Calculated properties

monoclinic ZnAg₂SiO₄ (space group No. 7), Au_Zn center, 1 out of 4 / AM05+U / net spin moment of the cell: 0.930 μB / largest spin moment on one atom: 0.259 μB
Mo3VSeTe7 (space group P3m1), Br substituting for Te (site 6 of 7), 1 in 21 / rVV10 / net spin moment of the cell: 1.929 μB / largest spin moment on one atom: 0.660 μB
L12 SnNi₃ (space group No. 221), Ru_Sn center, 1 out of 8 / r2SCAN (remark: doubtful) / net spin moment of the cell: 5.95 μB
orthorhombic HgNa₂Br₄ (space group No. 65), neutral v_Hg center, calculated in a cell of 28 atoms / r2SCAN / net spin moment of the cell: 2 μB / largest spin moment on one atom: 0.195 μB